We ran r²SCAN on a (11-1)-oriented surface of Co<sub>2</sub>Al<sub>9</sub> (P2<sub>1</sub>/c) (spin polarisation off) and found that its surface energy is 1.48 J m⁻².
We ran r²SCAN on a (001)-oriented surface of tetragonal barium yttrium tantalate and found that its surface energy is 1.14 J m⁻².
We ran r²SCAN on the (210) surface of Cd2Ge2As3P (C2) and found that its surface energy is 0.63 J m⁻².
We ran r²SCAN on a (100)-oriented surface of ordered Ta<sub>0.5</sub>Nb<sub>1.5</sub>Ni (Fmm2) (spin polarisation off) and found that its surface energy is 2.72 J m⁻².